Calculated properties

Within r2SCAN meta-GGA, a neutral Se-on-Ag antisite in Ag2SbTe2Se [Cm] (36-atom cell) (remark: doubtful: the average over energy may be far from the value at the Fermi level itself, and can even change the other way) is found to have an average DOS within approximately ±0.4 eV of the Fermi level of 0.520 states/eV per atom.
Within mBEEF, the (110) surface of Zr3Zn4In2 [C2/m] (7.9 Å film) (remark: doubtful: it includes the strain energy of another functional's geometry) is found to have a surface energy per unit area of 1.62 J m⁻².
Within DFT (PBEsol), the (110) surface of MnFe8 [I4/mmm] (11.8 Å film) is found to have an average DOS within approximately ±0.2 eV of the Fermi level of 1.142 states/eV per atom, a spin polarisation near the Fermi level of 28.28 % and a maximum local spin moment of 2.416 μB.
Within DFT (PBEsol), the Cu_Au defect in Ba₅Au₂Ga [Fmmm] (1 in every 8 substituted) is found to have a unit-cell edge length a of 12.29 Å, a cell length b of 12.24 Å, a unit-cell parameter c of 15.49 Å, an average distance from the dopant site to its nearest neighbor of 2.667 Å and a change in average atomic volume of -0.297 %.
GaAlO2 [R-3m] was studied in HSE06 hybrid DFT, where its calculated energy gap between occupied and unoccupied states equals 0.075 eV.
Within DFT-LDA, Mg₃Zn₂ [Immm] is found to have a lowest Γ-point phonon frequency excluding acoustic modes (imaginary reported as negative) of 85.03 cm-1.
Within BEEF-vdW, a neutral Co vacancy (site 1 of 2) in RuCo2CuAl4 [P4/mmm] (32-atom cell) is found to have an average DOS within approximately ±0.4 eV of the Fermi level of 0.369 states/eV per atom.
Within HSE06 hybrid DFT, Na5AuBr2Cl2 [C2/m] is found to have an atomic volume of 25.4 A^3/atom.
Within rMS-RPBEl, the (112̄0) face of NaCrSe₂ [R3m] (5.6-Å-thick slab) is found to have an E_vac − E_F of 4.15 eV.
The (10-10) surface of Ti3W3Al2 [R32] (4.1 Å film) was studied in r2SCAN+SOC, where its calculated band-gap energy equals 0.00 eV.
Within DFT (PBEsol), the (110) surface of FeCo3Ge [Cmcm] (7.6 Å film) is found to have a surface energy per unit area of 2.33 J m⁻².
Tl2Cu2GeTe4 [Fmm2] was studied in r2SCAN meta-GGA, where its enthalpy of formation equals -0.19 eV/atom.
Within GW (G0W0@HSE06), AgCuAl2Te4 [I-42m] is found to have a calculated band-gap energy of 1.64 eV.
Within DFT (PBEsol), Ti4Pd3Pt [Fmm2] is found to have an average DOS within approximately ±0.4 eV of the Fermi level of 1.128 states/eV per atom and an alloy formation enthalpy from the Pmma parent compounds TiPt and TiPd of -7.534 meV per atom.
Within HSE06 hybrid DFT, the neutral U_Pt defect (next to 3 Al and 6 U) in UPtAl [P6̄2m] (calculated in a cell of 27 atoms) is found to have an average DOS within approximately ±0.4 eV of the Fermi level of 0.460 states/eV per atom, a spin polarisation near the Fermi level of -3.82 %, a total spin magnetic moment of the cell of 17.34 μB and a maximum local spin moment of 1.913 μB.
Within WC, the (001) surface of In2BiTe [Cmcm] (9.2 Å film) is found to have an E_vac − E_F of 4.17 eV.
Within DFT-LDA, the (101̄0) face of MgYAl [P6̄2m] (19.0-Å-thick slab) is found to have an E_vac − E_F of 3.42 eV.
Within rMS-RPBEl, the neutral Pb_Na defect in NaIrPb₂O₆ [R3] (vs. pure elements, 40 atoms/cell) (remark: doubtful: it includes the strain energy of another functional's geometry) is found to have an energy of formation of 1.84 eV.
Within r2SCAN+SOC, the (112̄0) face of BaZnSn [P6₃/mmc] (7.0-Å-thick slab) (remark: doubtful: it includes the strain energy of another functional's geometry) is found to have a surface energy per unit area of 0.78 J m⁻².
Ag₈Sn [I4/mmm] was studied in OFR2 (remark: doubtful: it includes the strain energy of another functional's geometry), where its enthalpy of formation equals 0.01 eV/atom.
Within HSE06 hybrid DFT, the (110) face of Ag₂SnTiS₄ [Pmn2₁] (10.5-Å-thick slab) is found to have an E_vac − E_CBM of 3.76 eV.
A neutral O vacancy (6-fold site) in Ca2MnO4 [Cmce] (28-atom cell) was studied in r2SCAN meta-GGA (remark: not the ground state), where its maximum atomic displacement in the host lattice equals 0.255 Å.
Within BEEF-vdW, the neutral Vac_Cu defect in Y₂MnCuC [P4/mmm] (calculated in a cell of 30 atoms) (remark: not the ground state) is found to have an average DOS within approximately ±0.4 eV of the Fermi level of 0.832 states/eV per atom, a spin polarisation near the Fermi level of -39.95 %, a total spin magnetic moment of the cell of 12.17 μB and a maximum local spin moment of 2.552 μB.
Within DFT (PBEsol), the neutral Vac_Sn defect (site 1 of 2) in La₉Co₂Sn₃ [P3̄m1] (vs. pure elements, 28 atoms/cell) is found to have an energy of formation of 3.77 eV.